First-principles data

DFT-r2SCAN gives BeAl2C2 (space group I-42d) a heat of formation of -0.24 eV atom⁻¹.
r²SCAN+D3 gives Cs3Pt (space group P6_3/mcm) a heat of formation of 0.04 eV atom⁻¹.